Computed values

La$_{2}$Ni$_{2}$InAl [Cm]
functional: r2SCAN
unscreened intraband plasma energy: 2.94 eV
minimum unscreened plasma energy over polarizations: 2.60 eV
energy of the lowest-lying plasmon: 12.25 eV
solar absorptance α$_{s}$ (opaque): 45 %
visible light transmission (VLT) through a 10 nm film: 24 %
energy width ΔE of the hyperbolic window: 0.00 eV

ScPd$_{14}$Cu [P4/mmm]
functional: r2SCAN
reflectivity for light of wavelength 450 nm: 58 %
reflectivity for light of wavelength 550 nm: 65 %
reflectivity for light of wavelength 633 nm: 69 %
reflectivity for light of wavelength 650 nm: 70 %